Relaxed structures from a DFT study of interstitial F at the Ga core of the Lomer edge dislocation in GaAs (F-43m)

They can include metastable forms and reference structures, such as a clean host or a free molecule. Learned potentials proposed many of the starting structures, and made any amorphous part.

The defect in the dipole's cell (As280FGa280, charge +1), relaxed in r2SCAN:
561
Lattice="19.9079 -20.1493 -2.0116 19.9108 20.1493 1.9971 0 0 16.0337" pbc="T T T"
Ga 19.941 -18.002 -0.006
As 22.034 -16.558 -0.006
As 18.068 -16.508 -0.006
Ga 24.432 -12.281 -0.009
Ga 20.441 -12.248 -0.007
Ga 16.547 -12.141 -0.005
Ga 12.632 -11.979 -0.005
As 26.512 -10.883 -0.01
As 18.533 -10.753 -0.006
As 22.455 -10.811 -0.009
As 10.615 -10.675 -0.004
As 14.639 -10.678 -0.005
Ga 8.613 -6.695 -0.003
Ga 12.617 -6.694 -0.005
Ga 16.511 -6.567 -0.006
Ga 20.379 -6.479 -0.008
Ga 24.385 -6.47 -0.009
Ga 28.471 -6.378 -0.011
Ga 32.579 -6.378 -0.012
As 10.615 -5.403 -0.003
As 6.72 -5.227 -0.003
As 14.51 -5.227 -0.005
As 18.366 -5.04 -0.007
As 22.326 -5.029 -0.008
As 26.361 -4.975 -0.01
As 34.689 -4.975 -0.012
As 30.525 -4.853 -0.011
Ga 8.886 -1.356 -0.005
Ga 12.344 -1.355 -0.005
Ga 5.42 -0.826 -0.001
Ga 15.81 -0.826 -0.006
Ga 1.491 -0.747 0
Ga 19.741 -0.746 -0.007
Ga 23.747 -0.699 -0.009
Ga 37.304 -0.699 -0.013
Ga 27.826 -0.619 -0.01
Ga 33.226 -0.619 -0.012
F 10.615 -0.512 -0.01
As 19.547 -19.402 1.998
Ga 18.29 -15.093 1.998
Ga 22.254 -15.135 1.999
As 20.326 -13.668 1.998
As 24.342 -13.732 1.997
As 16.476 -13.516 2
Ga 18.536 -9.361 1.998
Ga 22.459 -9.367 1.996
Ga 26.503 -9.393 1.995
Ga 30.525 -9.401 1.993
Ga 10.615 -9.336 2
Ga 14.633 -9.337 2.001
As 8.603 -8.023 2.005
As 12.627 -8.022 2.003
As 16.581 -7.934 1.999
As 20.475 -7.9 1.997
As 24.468 -7.929 1.995
As 28.513 -7.875 1.994
Ga 10.615 -4.063 1.974
Ga 6.807 -3.881 2.011
Ga 14.423 -3.88 2.009
Ga 18.183 -3.634 2.001
Ga 22.144 -3.599 1.997
Ga 26.228 -3.52 1.995
Ga 34.824 -3.52 1.993
Ga 30.525 -3.36 1.994
As 5.095 -2.22 2.011
As 16.136 -2.219 2.006
As 20.064 -2.15 2
As 24.068 -2.117 1.996
As 36.982 -2.118 1.991
As 28.227 -2.021 1.995
As 32.824 -2.022 1.993
Ga 8.167 1.918 2.021
Ga 13.064 1.918 2.018
Ga 4.039 2.104 2.009
Ga 17.192 2.104 2.002
Ga 21.199 2.147 1.998
Ga 25.132 2.207 1.996
Ga 35.92 2.207 1.991
Ga 28.792 2.683 1.994
Ga 32.26 2.683 1.993
As 10.615 3.102 1.997
As 6.231 3.479 2.007
As 15 3.478 2.004
As 19.105 3.591 2
As 23.072 3.641 1.997
As 26.77 3.935 1.995
As 34.281 3.936 1.993
As 30.526 4.279 1.993
Ga 8.601 7.721 2.002
Ga 12.632 7.721 2
Ga 16.708 7.868 1.999
Ga 20.7 7.901 1.997
Ga 24.594 8.007 1.995
Ga 28.51 8.169 1.994
As 10.616 9.244 2.001
As 14.628 9.265 1.999
As 18.686 9.337 1.998
As 22.608 9.396 1.996
As 26.502 9.469 1.995
Ga 24.631 13.581 1.995
Ga 16.758 13.679 1.999
Ga 20.763 13.669 1.997
As 18.816 15.12 1.998
As 22.775 15.108 1.997
As 8.787 -2.553 2.063
As 12.443 -2.553 2.063
Ga 19.947 -18.001 4.002
As 22.041 -16.562 4.001
As 18.072 -16.509 4.002
Ga 24.432 -12.279 4.001
Ga 20.441 -12.246 4.002
Ga 16.547 -12.141 4.004
Ga 12.631 -11.979 4.004
As 26.512 -10.883 3.999
As 18.532 -10.751 4.003
As 22.454 -10.81 4.001
As 10.615 -10.674 4.005
As 14.639 -10.679 4.005
Ga 8.63 -6.676 4.004
Ga 12.601 -6.675 4.003
Ga 16.51 -6.569 4.005
Ga 20.378 -6.479 4.002
Ga 24.384 -6.47 4
Ga 28.471 -6.378 3.998
Ga 32.579 -6.378 3.997
As 10.615 -5.36 4.003
As 6.717 -5.232 4.014
As 14.513 -5.231 4.012
As 18.365 -5.041 4.005
As 22.326 -5.028 4.002
As 26.361 -4.975 3.999
As 34.689 -4.975 3.997
As 30.525 -4.853 3.998
Ga 9.399 -1.204 4.036
Ga 11.831 -1.204 4.036
Ga 5.532 -0.823 4.013
Ga 15.697 -0.822 4.009
Ga 1.527 -0.744 4.009
Ga 19.704 -0.743 4.003
Ga 23.734 -0.699 4
Ga 37.317 -0.698 3.995
Ga 27.822 -0.619 3.999
Ga 33.23 -0.619 3.997
As 7.732 0.533 4.013
As 13.498 0.533 4.01
As 3.665 0.698 4.01
As 17.565 0.699 4.003
As 21.593 0.747 4.001
As 25.625 0.819 4.001
As 35.426 0.82 3.995
As 29.283 1.346 3.998
As 31.769 1.347 3.997
Ga 10.616 4.636 4.003
Ga 6.399 4.921 4.01
Ga 14.834 4.921 4.007
Ga 18.887 5.014 4.004
Ga 22.851 5.055 4.002
Ga 26.679 5.307 3.999
Ga 34.373 5.307 3.997
Ga 30.527 5.578 3.998
As 8.581 6.215 4.005
As 12.65 6.215 4.004
As 16.797 6.417 4.005
As 20.815 6.48 4.003
As 24.665 6.632 4
As 28.516 6.837 3.999
As 32.536 6.838 3.997
Ga 14.638 10.756 4.004
Ga 18.682 10.781 4.003
Ga 22.606 10.788 4
Ga 26.509 10.811 4.001
As 16.674 12.219 4.004
As 20.666 12.248 4.002
As 24.56 12.215 4
As 12.629 12.274 4.004
Ga 18.998 16.549 4.004
Ga 22.958 16.514 4.005
As 21.077 17.999 4.003
As 19.55 -19.402 6.006
Ga 18.291 -15.093 6.006
Ga 22.257 -15.138 6.005
As 20.328 -13.67 6.005
As 24.345 -13.735 6.004
As 16.476 -13.516 6.008
Ga 18.534 -9.359 6.007
Ga 22.458 -9.365 6.004
Ga 26.503 -9.393 6.003
Ga 30.525 -9.4 6.002
Ga 10.615 -9.331 6.008
Ga 14.628 -9.331 6.007
As 8.606 -8.015 6.009
As 12.623 -8.014 6.008
As 16.58 -7.933 6.01
As 20.474 -7.899 6.006
As 24.467 -7.929 6.004
As 28.513 -7.875 6.002
Ga 10.615 -4.027 6.01
Ga 6.836 -3.86 6.011
Ga 14.395 -3.859 6.01
Ga 18.17 -3.626 6.007
Ga 22.137 -3.597 6.005
Ga 26.225 -3.519 6.003
Ga 34.826 -3.52 6.001
Ga 30.525 -3.36 6.002
As 8.789 -2.513 6.013
As 12.441 -2.514 6.013
As 5.112 -2.214 6.015
As 16.118 -2.213 6.01
As 20.055 -2.147 6.007
As 24.063 -2.116 6.005
As 36.987 -2.117 6
As 28.225 -2.021 6.003
As 32.826 -2.022 6.001
Ga 8.182 1.921 6.016
Ga 13.049 1.922 6.014
Ga 4.05 2.103 6.013
Ga 17.182 2.103 6.007
Ga 21.193 2.148 6.005
Ga 25.129 2.207 6.005
Ga 35.923 2.208 5.999
Ga 28.792 2.683 6.002
Ga 32.26 2.683 6.002
As 10.615 3.111 6.009
As 6.238 3.472 6.011
As 14.994 3.472 6.008
As 19.099 3.588 6.006
As 23.069 3.639 6.006
As 26.77 3.934 6.003
As 34.282 3.935 6.001
As 30.526 4.279 6.002
Ga 8.601 7.721 6.01
Ga 12.631 7.721 6.009
Ga 16.709 7.869 6.009
Ga 20.701 7.902 6.007
Ga 24.594 8.008 6.005
Ga 28.51 8.17 6.003
As 10.616 9.245 6.009
As 14.628 9.266 6.008
As 18.687 9.338 6.008
As 22.609 9.397 6.005
As 26.502 9.469 6.005
Ga 24.631 13.579 6.006
Ga 16.758 13.679 6.008
Ga 20.763 13.67 6.007
As 18.816 15.12 6.008
As 22.776 15.107 6.009
Ga 19.947 -18.001 8.009
As 22.041 -16.562 8.009
As 18.072 -16.509 8.009
Ga 24.432 -12.28 8.006
Ga 20.441 -12.247 8.008
Ga 16.545 -12.139 8.011
Ga 12.631 -11.977 8.012
As 26.512 -10.884 8.007
As 18.532 -10.753 8.01
As 22.454 -10.811 8.007
As 10.615 -10.672 8.013
As 14.637 -10.675 8.011
Ga 8.631 -6.675 8.014
Ga 12.599 -6.674 8.012
Ga 16.501 -6.562 8.012
Ga 20.374 -6.476 8.009
Ga 24.383 -6.469 8.008
Ga 28.47 -6.378 8.006
Ga 32.58 -6.378 8.005
As 10.615 -5.362 8.012
As 6.726 -5.223 8.014
As 14.504 -5.223 8.012
As 18.36 -5.037 8.01
As 22.323 -5.027 8.009
As 26.359 -4.974 8.007
As 34.691 -4.975 8.005
As 30.525 -4.853 8.006
Ga 9.398 -1.231 8.013
Ga 11.832 -1.23 8.013
Ga 5.546 -0.817 8.015
Ga 15.684 -0.816 8.011
Ga 1.534 -0.741 8.016
Ga 19.697 -0.741 8.01
Ga 23.731 -0.698 8.008
Ga 37.32 -0.697 8.004
Ga 27.82 -0.619 8.007
Ga 33.231 -0.619 8.005
As 7.746 0.532 8.015
As 13.483 0.532 8.012
As 3.672 0.698 8.016
As 17.559 0.699 8.01
As 21.589 0.747 8.009
As 25.624 0.819 8.009
As 35.428 0.82 8.003
As 29.283 1.346 8.007
As 31.769 1.346 8.006
Ga 10.616 4.641 8.013
Ga 6.402 4.915 8.015
Ga 14.831 4.915 8.012
Ga 18.884 5.011 8.01
Ga 22.85 5.055 8.01
Ga 26.679 5.306 8.007
Ga 34.373 5.307 8.005
Ga 30.527 5.578 8.006
As 8.581 6.215 8.014
As 12.651 6.215 8.013
As 16.794 6.414 8.011
As 20.813 6.478 8.01
As 24.665 6.632 8.009
As 28.517 6.837 8.007
As 32.536 6.838 8.006
Ga 14.638 10.756 8.012
Ga 18.684 10.783 8.012
Ga 22.607 10.789 8.01
Ga 26.514 10.817 8.007
As 16.674 12.22 8.012
As 20.667 12.249 8.011
As 24.561 12.215 8.01
As 12.629 12.275 8.013
Ga 22.972 16.523 8.01
Ga 19.005 16.552 8.011
As 21.087 18.002 8.01
As 19.547 -19.402 10.013
Ga 18.29 -15.093 10.013
Ga 22.254 -15.135 10.011
As 20.326 -13.668 10.012
As 24.342 -13.732 10.01
As 16.476 -13.516 10.014
Ga 18.535 -9.361 10.014
Ga 22.459 -9.367 10.011
Ga 26.503 -9.393 10.011
Ga 30.525 -9.401 10.01
Ga 10.615 -9.332 10.017
Ga 14.628 -9.332 10.016
As 8.606 -8.015 10.018
As 12.623 -8.015 10.016
As 16.581 -7.934 10.013
As 20.475 -7.9 10.012
As 24.467 -7.929 10.011
As 28.513 -7.875 10.01
Ga 10.615 -4.027 10.015
Ga 6.836 -3.86 10.016
Ga 14.395 -3.859 10.014
Ga 18.17 -3.626 10.013
Ga 22.137 -3.596 10.012
Ga 26.225 -3.519 10.011
Ga 34.826 -3.52 10.009
Ga 30.526 -3.36 10.01
As 8.789 -2.513 10.013
As 12.441 -2.514 10.013
As 5.112 -2.214 10.016
As 16.118 -2.213 10.012
As 20.055 -2.147 10.013
As 24.063 -2.116 10.012
As 36.987 -2.116 10.007
As 28.225 -2.021 10.011
As 32.826 -2.022 10.009
Ga 8.182 1.921 10.013
Ga 13.049 1.921 10.01
Ga 4.05 2.103 10.019
Ga 17.182 2.103 10.013
Ga 21.193 2.148 10.013
Ga 25.129 2.207 10.013
Ga 35.922 2.207 10.007
Ga 28.792 2.683 10.011
Ga 32.26 2.683 10.01
As 10.615 3.111 10.018
As 6.238 3.472 10.019
As 14.993 3.472 10.016
As 19.099 3.587 10.014
As 23.068 3.639 10.013
As 26.77 3.934 10.011
As 34.282 3.935 10.009
As 30.526 4.278 10.01
Ga 8.601 7.721 10.018
Ga 12.631 7.721 10.017
Ga 16.709 7.869 10.014
Ga 20.701 7.901 10.013
Ga 24.596 8.01 10.012
Ga 28.511 8.171 10.011
As 10.616 9.244 10.017
As 14.628 9.265 10.016
As 18.687 9.337 10.014
As 22.609 9.396 10.012
As 26.504 9.473 10.011
Ga 24.64 13.587 10.012
Ga 16.76 13.68 10.016
Ga 20.768 13.672 10.014
As 18.819 15.122 10.015
As 22.781 15.111 10.013
Ga 19.941 -18.002 12.017
As 22.034 -16.558 12.015
As 18.068 -16.507 12.017
Ga 24.432 -12.281 12.016
Ga 20.441 -12.247 12.017
Ga 16.547 -12.141 12.019
Ga 12.631 -11.979 12.02
As 26.512 -10.884 12.015
As 18.533 -10.752 12.019
As 22.454 -10.811 12.016
As 10.615 -10.674 12.02
As 14.639 -10.679 12.018
Ga 8.63 -6.676 12.023
Ga 12.6 -6.675 12.021
Ga 16.511 -6.57 12.017
Ga 20.378 -6.479 12.016
Ga 24.384 -6.47 12.015
Ga 28.471 -6.378 12.014
Ga 32.58 -6.378 12.013
As 10.615 -5.36 12.023
As 6.717 -5.232 12.013
As 14.513 -5.232 12.011
As 18.365 -5.041 12.014
As 22.326 -5.029 12.016
As 26.361 -4.975 12.015
As 34.689 -4.975 12.013
As 30.525 -4.854 12.014
Ga 9.399 -1.204 11.989
Ga 11.832 -1.205 11.989
Ga 5.532 -0.824 12.018
Ga 15.698 -0.823 12.014
Ga 1.528 -0.743 12.024
Ga 19.703 -0.743 12.017
Ga 23.734 -0.699 12.017
Ga 37.317 -0.698 12.012
Ga 27.822 -0.619 12.015
Ga 33.23 -0.619 12.013
As 7.731 0.533 12.016
As 13.499 0.533 12.013
As 3.666 0.698 12.023
As 17.565 0.699 12.017
As 21.593 0.747 12.017
As 25.625 0.819 12.017
As 35.426 0.82 12.011
As 29.283 1.346 12.015
As 31.769 1.347 12.014
Ga 10.616 4.637 12.023
Ga 6.398 4.921 12.02
Ga 14.834 4.921 12.016
Ga 18.887 5.014 12.016
Ga 22.852 5.056 12.016
Ga 26.68 5.307 12.015
Ga 34.373 5.308 12.013
Ga 30.527 5.578 12.014
As 8.581 6.215 12.023
As 12.65 6.215 12.021
As 16.797 6.417 12.018
As 20.815 6.48 12.017
As 24.666 6.633 12.015
As 28.517 6.838 12.015
As 32.536 6.838 12.013
Ga 14.639 10.756 12.02
Ga 18.683 10.781 12.019
Ga 22.607 10.788 12.016
Ga 26.513 10.816 12.016
As 16.674 12.219 12.02
As 20.666 12.248 12.017
As 24.561 12.215 12.014
As 12.629 12.274 12.021
Ga 22.971 16.522 12.017
Ga 19.005 16.552 12.019
As 21.087 18.002 12.017
As 19.523 -19.398 14.022
Ga 18.29 -15.094 14.022
Ga 22.255 -15.138 14.021
As 20.327 -13.67 14.022
As 24.344 -13.735 14.02
As 16.476 -13.516 14.024
Ga 18.536 -9.361 14.023
Ga 22.459 -9.367 14.02
Ga 26.503 -9.393 14.019
Ga 30.525 -9.401 14.018
Ga 10.615 -9.336 14.026
Ga 14.633 -9.337 14.022
As 8.603 -8.023 14.022
As 12.627 -8.022 14.021
As 16.581 -7.934 14.023
As 20.475 -7.9 14.021
As 24.468 -7.929 14.02
As 28.513 -7.875 14.019
Ga 6.807 -3.882 14.016
Ga 14.425 -3.881 14.014
Ga 18.184 -3.635 14.018
Ga 22.144 -3.6 14.02
Ga 26.228 -3.52 14.019
Ga 34.824 -3.521 14.017
Ga 30.526 -3.36 14.018
As 8.786 -2.555 13.961
As 12.444 -2.556 13.961
As 5.095 -2.22 14.02
As 16.136 -2.219 14.016
As 20.065 -2.15 14.02
As 24.068 -2.118 14.02
As 36.982 -2.118 14.016
As 28.227 -2.021 14.019
As 32.824 -2.022 14.017
Ga 8.168 1.918 14.008
Ga 13.063 1.918 14.005
Ga 4.039 2.104 14.024
Ga 17.192 2.104 14.018
Ga 21.199 2.147 14.021
Ga 25.132 2.207 14.021
Ga 35.92 2.207 14.016
Ga 28.792 2.683 14.019
Ga 32.26 2.684 14.018
As 10.615 3.103 14.029
As 6.231 3.479 14.023
As 14.999 3.479 14.02
As 19.105 3.592 14.02
As 23.072 3.641 14.021
As 26.77 3.935 14.019
As 34.281 3.936 14.017
As 30.526 4.279 14.018
Ga 8.601 7.721 14.026
Ga 12.632 7.721 14.025
Ga 16.709 7.868 14.023
Ga 20.701 7.901 14.022
Ga 24.594 8.007 14.02
Ga 28.51 8.17 14.019
As 10.616 9.244 14.026
As 14.629 9.265 14.025
As 18.686 9.337 14.023
As 22.609 9.397 14.021
As 26.502 9.469 14.018
Ga 24.631 13.579 14.018
Ga 16.758 13.679 14.024
Ga 20.763 13.669 14.021
As 18.816 15.12 14.022
As 22.776 15.107 14.018
Ga 10.615 -4.064 14.052
As 7.558 0.603 16.031
As 13.672 0.603 16.028
As 3.596 0.716 16.033
As 17.635 0.716 16.027
As 21.617 0.751 16.026
As 25.634 0.821 16.026
As 35.418 0.821 16.02
As 29.284 1.347 16.023
As 31.768 1.348 16.022
Ga 10.616 4.637 16.031
Ga 6.402 4.917 16.032
Ga 14.83 4.917 16.029
Ga 18.886 5.011 16.027
Ga 22.851 5.055 16.026
Ga 26.679 5.306 16.024
Ga 34.373 5.307 16.022
Ga 30.527 5.578 16.023
As 8.582 6.215 16.031
As 12.65 6.214 16.029
As 16.795 6.414 16.028
As 20.814 6.479 16.027
As 24.665 6.632 16.024
As 28.516 6.837 16.023
As 32.536 6.838 16.022
Ga 14.639 10.756 16.029
Ga 18.683 10.781 16.028
Ga 22.606 10.788 16.025
Ga 26.509 10.811 16.023
As 16.674 12.219 16.028
As 20.666 12.248 16.026
As 24.56 12.215 16.024
As 12.629 12.274 16.029
Ga 18.998 16.549 16.026
Ga 22.958 16.514 16.022
As 21.077 17.999 16.024
